DFT results

Within HSE06 on r2SCAN geometries, an O atom (bonded to 1 In and 2 Ga; 3.39 Å from the defect) at interstitial H (charge -1; as a hydroxyl; nearest metals Zn at 2.1 Å, Ga at 2.3 Å, Ga at 2.5 Å, In at 2.9 Å and In at 3.2 Å) in a-InGaZnO4 obtained at a quenching rate of 270 K ps⁻¹ (remark: such values missed their lab check; a learned potential made the glass; metals trap two of the electrons, and in HSE06 such forms are almost never as stable as charge +1; includes a lasting rearrangement of the glass) is found to have a ¹⁷O C_Q of 6.66 MHz.